DFT results

Compound, Symmetry, System, Method, Remark, Result
gaseous B(SiH3)2⁻, -, "triplet, anion of: bis(silyl)boron", ωB97X-D3(BJ), -, ZPE correction 1.366 eV
Gd-doped rocksalt Al0.75Sc0.25N with 8.33% of the cation sites substituted, -, "cell and ions relaxed to zero stress, single Al32Sc12Gd4N48 SQS cell", r2SCAN+rVV10, -, effective coordination number of aluminum 5.6; average bond length of Al 2.072 angstrom; effective coordination number of scandium 5.8; average bond length of Sc 2.177 angstrom; effective coordination number of gadolinium 5.9; average bond length of Gd 2.292 angstrom
bare Cu(111) slab, -, "reaction Si(nPr)Cl3 → SiC3H7Cl2* + Cl* (Si(nPr)Cl3 = trichloro(propyl)silane), 0.88 nm² of surface per supercell", optB88-vdW//r2SCAN+rVV10, r2SCAN+rVV10 missed its lab check on barriers, transition-state energy relative to the adsorbed state 1.06 eV; transition-state energy referenced to the reactants at infinite separation 0.31 eV
hydroxylated α-Al2O3(0001) (15.3 bridging OH/nm²), -, "ordered monolayer of the silanetriol C8H20O3Si (O-H* + R-Si(OH)3 → O-Si(OH)2R* + H2O, R = octyl), coverage 3.41 molecules nm⁻², 2 per surface cell", rev-vdW-DF2, this kind of calculation missed its lab check; such tilts were far too large; the silanes aren't cross-linked, mean θ_tilt (tail axis to surface normal) 47 deg
GeH2(OH)⁺ + H dissociation pathway of isolated GeH3(OH)⁺, -, -, ωB97M-V//ωB97X-D3(BJ), not checked against measurements, fragmentation energy at 0 K 0.34 eV
unsupported 7-cation-layer ZrO2 (201) slab cleaved from the antipolar Pbca phase, -, "Miller indices referred to a 10.1 × 5.3 × 5.1 Å cell, clean surface", LDA on r2SCAN+rVV10 geometries, not checked against measurements, surface energy per unit area (mean of both faces) 1.68 J m-2; excess energy over the monoclinic bulk crystal (space group P21/c) 589.8 meV per cation; parent bulk phase energy with the monoclinic (P21/c) bulk set to zero 26.4 meV per cation; absolute value of the vacuum-level discontinuity across the film 0.00 eV
wurtzite-type GaN with calcium substituted on 12.5% and silicon on 12.5% of the cation sites, -, "cell and ions relaxed to zero stress, single Ga36Ca6Si6N48 SQS cell", PBEsol, not checked against measurements, "static relative permittivity εr normal to c at constant strain 11.07; εzz (static, z ∥ c) at constant strain 11.80"
hydroxylated (-111) surface of monoclinic HfO2 with 2.3 terminal and 2.3 bridging OH groups per nm², -, "surface O atom (bonded to H and Hf, and to Hf of the adsorbate; 0.1 Å above the adsorbate-free surface's top heavy atom) beside the adsorbed product of the step O-H* + HfBr4 → O-HfBr3* + HBr, coverage 0.76 × 10¹⁴ cm⁻²", HSE06 ΔSCF on r2SCAN+rVV10 geometries, "its lab check passed, but had no case like this; the product may have lower forms", "O 1s BE (vs. E_vac of the adsorbate-free surface, one-point calibration to experiment) 537.16 eV; O 1s relative binding energy (substrate line set to zero) 1.97 eV"
Si(100)-(2×1):H with one H per dimer atom versus amorphous SiO2 with 4.1 OH nm⁻², -, "initial uptake of MoOF4 with no inhibitor, precursor gas at 10 Pa", transition-state theory on rev-vdW-DF2//r2SCAN+rVV10 (no better than guessing on published processes), "this method missed its lab check on sticking probabilities; first steps on ideal surfaces, not a film's selectivity; one patch of a glass that a learned potential made; the limits are for a further step that takes 1 s or no time; the slab has a lower form; this approach missed its lab check on selectivity; uptake on H-terminated Si is rough", lower limit of log₁₀[r_uptake(H-terminated Si)/r_uptake(SiO2)] at 250 °C -12.2; lower limit of log₁₀[r_uptake(H-terminated Si)/r_uptake(SiO2)] at 400 °C -11.5; lower limit of log₁₀[r_uptake(H-terminated Si)/r_uptake(SiO2)] at 550 °C -11.5; upper limit of log10 selectivity (ratio of uptake rates) for H-terminated Si over SiO2 at 250 °C -7.8; upper limit of log10 selectivity (ratio of uptake rates) for H-terminated Si over SiO2 at 400 °C -5.8; upper limit of log10 selectivity (ratio of uptake rates) for H-terminated Si over SiO2 at 550 °C -4.5
H-terminated Si(110) (one H per surface Si atom), -, "etch step (*Si)(*SiH)2SiH + HBr(g) → (*SiH)2SiHBr + *SiH (HBr breaking the Si-Si back bond), simulation box with 1.25 nm² in-plane area", RPBE//r2SCAN+rVV10, r2SCAN+rVV10 missed its lab check on barriers, ΔE‡ relative to the adsorbed reactants 2.44 eV; ΔE‡ measured from the separated reactants 2.49 eV; reverse activation barrier 2.47 eV; overall barrier height (largest energy of any state relative to any preceding state) 2.49 eV
reaction AlCpI2* → AlI2* + (Cp)* on Al-terminated γ-TiAl(110), -, -, optB88-vdW//rev-vdW-DF2, this method puts whole depositions too far uphill, ΔE_rxn (species adsorbed separately) -0.26 eV
amorphous ternary oxide containing gallium and zinc in a mole ratio of 1 to 5, -, "Zn atom (bonded to 4 O; 3.38 Å from the defect) at an O vacancy (charge +2; the missing O was bonded to 1 Ga and 2 Zn; nearest metals Zn at 2.0 Å, Ga at 2.0 Å, Zn at 2.5 Å, Zn at 3.2 Å and Ga at 3.2 Å)", r2SCAN, "such values missed their lab check; a learned potential made the glass; the sign means little, as η is near 1", QCC C_Q for Zn-67 -38.9 MHz; asymmetry parameter η of the electric field gradient tensor 0.92
a bilayer of H-WSTe (Te-W-S from the bottom) on MoSe2 with its upper layer shifted 5/12 of the cell's long diagonal from AbA AbA stacking, -, "sites lettered from the bottom, anions in capitals, strained to a common lattice, AbA BcB is at 1/3", r2SCAN+rVV10, not checked against measurements, "energy relative to AbA BcB stacking 6.30 meV per unit cell; van der Waals gap (distance between facing atomic planes) 3.553 angstrom; Δφ (electrostatic potential in vacuum, above minus below) -1349.7 mV"
180° domain wall on the (110) plane of Pca2_1 Hf0.5Zr0.5O2, -, "with the tetragonal pattern kept and the polar layers in register, cations ordered in planes that alternate along b", r2SCAN, not checked against measurements, "domain wall energy 317.4 mJ/m²; domain-wall migration barrier for a one-step shift of the whole wall, with O staying in its cation tetrahedron 53.5 mJ/m²; change of P across the DW, with O remaining inside its cation tetrahedron 104.1 μC/cm2"
"polar orthorhombic (Pca21) Hf0.5Zr0.5O2 with Al on 12.5% of the cation sites, Ge on 6.25% of the cation sites and compensating vacancies on 3.12% of the O sites", -, "stress-free, one quasi-random Hf13Zr13Al4Ge2O62 cell", r2SCAN+rVV10, the polar phase is strongly distorted, average Bader charge per Al atom 2.59 e; average Bader charge per Hf atom 2.71 e; average Bader charge per Zr atom 2.69 e; average Bader charge per Ge atom 2.51 e; average Bader charge per O atom -1.38 e
gadolinium- and silicon-doped Pca2_1 ZrO2 with the two dopants on 6.25% and 3.12% of the cation sites respectively and 1.56% of the O sites vacant for charge compensation, -, "zero stress, single Zr29Gd2SiO63 SQS, single domain, axis 1 ∥ long axis, axis 3 ∥ P (fluorite reference)", r2SCAN+rVV10, not checked against measurements, elastic stiffness constant C11 329 GPa; elastic stiffness constant C22 371 GPa; elastic stiffness constant C33 370 GPa; elastic stiffness constant C23 128 GPa; elastic stiffness constant C13 116 GPa; elastic stiffness constant C12 136 GPa
the gas-phase dissociative ionization e⁻ + SeOCl → SeCl⁺ + O + 2 e⁻, -, -, r2SCAN-D4//ωB97X-D3(BJ), not checked against measurements, thermodynamic threshold (T = 0 K) 13.45 eV
gaseous Mo(CO)2(PF3)⁺, -, "doublet, cation of: dicarbonyl(trifluorophosphine)molybdenum", ωB97M-V//ωB97X-D3(BJ), -, ΔE_elec (quartet − doublet) 0.18 eV
a-In–Ga–Zn–O with cation ratio In:Ga:Zn = 3:1:1, -, "O atom (bonded to 4 In at 2.11 to 2.40 Å), melt-quench model no. 3, without defects", r2SCAN with semicore states, such values missed their lab check; a learned potential made the glass, nuclear quadrupole coupling constant C_Q of ¹⁷O 3.00 MHz
gaseous SO2Cl, -, name: chlorodioxosulfur, CCSD(T)//ωB97X-D3(BJ), not checked against measurements, ionisation energy (vertical) 10.89 eV; adiabatic ionization energy (AIE) 9.86 eV; vertical first electron affinity 3.18 eV; first VDE of the corresponding monoanion 4.62 eV
gas-phase ion-pair formation e⁻ + Ni(EtCp)(OH) → Ni(OH)⁺ + EtCp⁻ + e⁻, -, -, PBE0-D3(BJ)//ωB97X-D3(BJ), not checked against measurements, thermodynamic threshold (T = 0 K) 10.13 eV
"Ge(110), with one H on each top Ge atom", -, "etch step (*Ge)(*GeH)2GeH + HBr(g) → (*Ge)(*GeH)GeHBr + *GeH2 (HBr breaking the Ge-Ge chain bond), 1.36 nm² cell", r2SCAN+rVV10, this method missed its lab check on barriers, ΔE‡ relative to the adsorbed reactants 1.68 eV; ΔE‡ measured from the separated reactants 1.52 eV; reverse activation barrier 1.27 eV; overall barrier height (largest energy of any state relative to any preceding state) 1.68 eV
TiF4 adsorbed on the Si-terminated C54 TiSi2(111) surface, -, -, rev-vdW-DF2, -, ΔZPE of adsorption 0.01 eV; q_ads (Bader) -0.08 e; ΔΦ (after minus before adsorption) at one adsorbate per 1.36 nm² 0.05 eV; highest harmonic vibrational frequency of the adsorbate 767 cm-1
anatase TiO2 with 2 Y for Ti and 1 O vacancy in 16 formula units, -, "lowest arrangement found, stress-free", PBEsol, the same calculation in r2SCAN+rVV10 missed its lab check; the rutile cell is partly reconstructed; the rutile cell can't hold a distortion that may lower it; the anatase cell is probably only metastable; these methods wrongly put other TiO2 phases below rutile, energy with the rutile phase taken as zero -46.9 meV per formula unit
MeSO3H adsorbed on β-Si3N4(0001) with 6.0 F and 6.0 NH per nm², -, "coverage 0.67 per nm², intact", RPBE-D3//r2SCAN+rVV10, not checked against measurements, adsorption energy (negative if bound) -0.65 eV
Hf-substituted perovskite SrTiO3 (1 Hf on Ti sites per 4 formula units), -, "(001) film biaxially strained by -2%, space group P4, axes apc ≤ bpc, single-domain state at 0 K, mechanically clamped", LDA, "the same calculation in r2SCAN+rVV10 missed its lab check; for one orientation of the dopants; the cell is polar, so this may be a frozen ferroelectric's response; omits the quantum motion that keeps real SrTiO3 non-polar", average static dielectric constant 69.5; static εr perpendicular to the film surface 42.2; zero-frequency relative permittivity along a 83.1; static dielectric constant along b 83.1; static dielectric tensor component εcc 42.2
gas-phase dissociation HfCl2(OiPr) → HfCl(OiPr) + Cl, -, -, B2GP-PLYP-D3(BJ)//ωB97X-D3(BJ), not checked against measurements; the spin-orbit correction may lower a closed shell slightly too much, BDE at 0 K 5.10 eV
amorphous SiBCN with 8% H (modelled as Si28B24N54C8H10), -, "reaction Si-C + HF → Si-F + H-C of one molecule with one Si-C bond, at one 2.01 Å bond picked as typical, with the attacked Si bonded to 2 N and 2 C, and the leaving C to 4 Si at angles of 91°, 115° and 117° to the bond, in the product", r2SCAN+rVV10, the glass is a bond-switching model; the molecule splits at another bond first, interatomic distance from the attacked Si center to the leaving-group C 3.10 angstrom; Si–F distance (attacked atom to the molecule's F) 1.63 angstrom; d(F_molecule–H_transferred) 2.02 angstrom; internuclear distance r from the migrating H to the leaving-group C 1.08 angstrom
polar orthorhombic (Pca21) Hf0.5Zr0.5O2 with Be on 6.25% of the cation sites and compensating vacancies on 3.12% of the O sites, -, "cell and ions relaxed to zero stress, single Hf15Zr15Be2O62 SQS cell", LDA, not checked against measurements, polycrystalline bulk modulus in the Hill approximation 215 GPa; Hill-averaged shear modulus 93 GPa
bare W(110) slab, -, "reaction Mo(CO)6 → Mo(CO)5* + CO* at a full inhibitor layer of pyridine (bound by pyridine → C5H4N* + ½ H2; 4.7 per nm²), less one molecule per cell,, 10 Pa gas pressure, 1.48 nm² cell", transition-state theory on optB88-vdW//r2SCAN+rVV10, "not checked against measurements; from a constrained structure, not a true saddle; other bonds change too; the inhibitors move aside, over an unknown barrier; the top may be a constrained point on the way into the layer; with estimated vibrations", "Arrhenius activation energy for reaction from the adsorbed state (250 °C) 0.41 eV; log10 of the first-order rate constant for reaction of the adsorbed species, in s⁻¹, at 250 °C 6.1; log10 of the backward rate constant (s⁻¹) at 250 °C -3.6; log10 of the reaction probability at 250 °C -3.6"
"(Sc, Ta) co-doped monoclinic ZrO2 (P21/c) with 6.25% Sc and 6.25% Ta on the cation sites", -, "cell and ions relaxed to zero stress, single Zr28Sc2Ta2O64 SQS cell", r2SCAN+rVV10, not checked against measurements, pseudocubic short-axis length 5.112 angstrom; bpc (apc ≤ bpc ≤ cpc) 5.215 angstrom; longest edge of the pseudocubic cell 5.276 angstrom
GaCu2Sr, R-3m, "(10-11)-oriented single crystal, current direction [-12-10], completely diffuse boundary scattering at the surfaces", r2SCAN + a Boltzmann size-effect model, not checked against measurements; its bulk resistivity comes from a calculation that missed its lab check, electrical resistivity at T = 295 K for a square cross-section interconnect line with 5 nm width 25.1 micro-ohm cm; electrical resistivity at T = 295 K for a square cross-section interconnect line with 10 nm width 17.2 micro-ohm cm; electrical resistivity at T = 295 K for a square cross-section interconnect line with 20 nm width 13.4 micro-ohm cm